According to DFT (LDA), Ca4 S1 Se5 Sn2 [C2, monoclinic] has an energy of mixing from Ca2SnS3 and Ca2SnSe3 in the Immm structure of 4.107 meV/atom.